First-principles data

[HSE06 ΔSCF on r2SCAN+rVV10 geometries] AlN(10-10) (clean surface), surface Al atom (bonded to 3 N, and to N of the adsorbate; level with the adsorbate-free surface's top heavy atom) beside reacted SiMe3(NHSiMe3) (split into C5H16NSi2 (on Al and N) and CH3 (on Al)), adsorption density 0.59 nm⁻² (remark: its lab check passed, but had no case like this; other products may be lower): core-level Al 2p3/2 binding-energy shift (relative to the substrate's own line) = 0.32 eV
[all-electron r2SCAN ΔSCF on r2SCAN+rVV10 geometries] gaseous trihydrido(trimethylamine)aluminium (AlH3(NMe3)), Al atom (bonded to 3 H and N), in the isolated-molecule limit (remark: its lab check passed, but lacked some of these elements): core-level Al 2p3/2 binding-energy shift (relative to Al bonded to 3 Cl in gaseous AlCl3) = -4.02 eV
[r2SCAN ΔSCF on r2SCAN+rVV10 geometries] α-cristobalite SiO₂ (101) with silanol number αOH = 4.9 nm⁻² (single silanols), Al atom (bonded to 3 N, and to O of the surface) of intact adsorbed Al(NEt2)3, adsorption density 0.61 nm⁻² (remark: not checked against measurements; at best metastable, as a reacted form is lower): core-level Al 2p3/2 binding-energy shift (relative to Al bonded to 3 N in gaseous Al(NEt2)3) = 0.57 eV, initial-state part of the Al 2p3/2 shift (relative to Al bonded to 3 N in gaseous Al(NEt2)3) = 1.04 eV, final-state (screening) part of the Al 2p3/2 shift (relative to Al bonded to 3 N in gaseous Al(NEt2)3) = -0.47 eV
[r2SCAN ΔSCF on r2SCAN+rVV10 geometries] bare amorphous Al2O3, surface Al atom (bonded to 4 O; 2.4 Å below the adsorbate-free surface's top heavy atom) beside intact adsorbed ZnEt2, coverage 0.90 per nm² (remark: its lab check passed, but had no case like this; one small patch, and a learned potential made the glass; at best metastable, as a reacted form is lower; a bond of the surface opens): core-level Al 2p3/2 binding-energy shift (relative to the substrate's own line) = 0.15 eV, initial-state part of the Al 2p3/2 shift (relative to the substrate's own line) = 0.14 eV, final-state (screening) part of the Al 2p3/2 shift (relative to the substrate's own line) = 0.01 eV
[r2SCAN ΔSCF on r2SCAN+rVV10 geometries] OH-terminated m-ZrO₂(001) (7.5 bridging OH nm⁻²), Al atom (in C4H10AlO; bonded to O and C, and to 3 O of the surface) of the adsorbed product of the step O-H* + AlMe2(OiPr) → O-AlMe(OiPr)* + CH4, adsorption density 0.93 nm⁻² (remark: not checked against measurements; the product may have lower forms): core-level Al 2p3/2 binding-energy shift (relative to Al bonded to O and 2 C in gaseous AlMe2(OiPr)) = -1.09 eV, initial-state part of the Al 2p3/2 shift (relative to Al bonded to O and 2 C in gaseous AlMe2(OiPr)) = 0.27 eV, final-state (screening) part of the Al 2p3/2 shift (relative to Al bonded to O and 2 C in gaseous AlMe2(OiPr)) = -1.36 eV
[RPBE ΔSCF on r2SCAN+rVV10 geometries] NiAl(110) (clean surface), surface Al atom (bonded to 6 Ni and 2 Al, and to O of the adsorbate; 0.2 Å above the adsorbate-free surface's top heavy atom) beside intact adsorbed WOCl4, adsorption density 1.08 nm⁻² (remark: its lab check passed, but had no case like this; partly dissociated, with a bond stretched by over 18%): core-level Al 2p3/2 binding-energy shift (relative to the substrate's own line) = 0.43 eV
[RPBE ΔSCF on r2SCAN+rVV10 geometries] bare (111)-oriented platinum surface, Al atom (in C2H5Al; bonded to C, and to 3 Pt of the surface) of reacted AlEt3 (split into C2H5Al (on Pt) and 2 × C2H5 (on Pt)), adsorption density 0.94 nm⁻² (remark: not checked against measurements; other products may be lower): core-level Al 2p3/2 binding-energy shift (relative to Al bonded to 3 C in gaseous AlEt3, after adding the adsorbate-free surface's work function) = -0.96 eV
[r2SCAN ΔSCF on r2SCAN+rVV10 geometries] bare RuAl(110), surface Al atom (bonded to 6 Ru and 3 Al, and to C and 2 Co of the adsorbate; level with the adsorbate-free surface's top heavy atom) beside intact adsorbed dicobalt hexacarbonyl tert-butylacetylene, coverage 1.00 per nm² (remark: its lab check passed, but had no case like this; partly dissociated, with a bond stretched by over 18%; at best metastable, as a reacted form is lower): core-level Al 2p3/2 binding-energy shift (relative to the substrate's own line) = 0.49 eV, initial-state part of the Al 2p3/2 shift (relative to the substrate's own line) = 0.46 eV, final-state (screening) part of the Al 2p3/2 shift (relative to the substrate's own line) = 0.03 eV
[RPBE ΔSCF on r2SCAN+rVV10 geometries] bare (111)-oriented iridium surface, Al atom (bonded to H and 2 C) of intact adsorbed AlHMe2, adsorption density 0.98 nm⁻² (remark: not checked against measurements; at best metastable, as a reacted form is lower; a charge-transfer final state, so the main line may lie higher): core-level Al 2p3/2 binding-energy shift (relative to Al bonded to H and 2 C in gaseous AlHMe2, after adding the adsorbate-free surface's work function) = -1.16 eV
[HSE06 ΔSCF on r2SCAN+rVV10 geometries] GaN(10-10) (clean surface), Al atom (bonded to 3 Cl, and to 2 N and Ga of the surface) of intact adsorbed AlCl3, adsorption density 1.01 nm⁻² (remark: not checked against measurements; at best metastable, as a reacted form is lower): core-level Al 2p3/2 binding-energy shift (relative to Al bonded to 3 Cl in gaseous AlCl3) = -2.62 eV
[HSE06 ΔSCF on r2SCAN+rVV10 geometries] 4H-SiC(0001) with a monolayer of OH (one on each top Si site), Al atom (bonded to 3 C, and to O of the surface) of intact adsorbed AlMe3, adsorption density 1.02 nm⁻² (remark: not checked against measurements; an idealized termination): core-level Al 2p3/2 binding-energy shift (relative to Al bonded to 3 C in gaseous AlMe3) = -2.17 eV
[r2SCAN ΔSCF on r2SCAN+rVV10 geometries] bare Ta(110), Al atom (in C2H5Al; bonded to 2 C, and to 2 Ta of the surface) of reacted AlMe3 (split into C2H5Al (on Ta), H (on Ta) and CH3 (on Ta)), coverage 0.81 per nm² (remark: not checked against measurements; other products may be lower): core-level Al 2p3/2 binding-energy shift (relative to Al bonded to 3 C in gaseous AlMe3, after adding the adsorbate-free surface's work function) = -2.14 eV, initial-state part of the Al 2p3/2 shift (relative to Al bonded to 3 C in gaseous AlMe3, after adding the adsorbate-free surface's work function) = 1.33 eV, final-state (screening) part of the Al 2p3/2 shift (relative to Al bonded to 3 C in gaseous AlMe3, after adding the adsorbate-free surface's work function) = -3.47 eV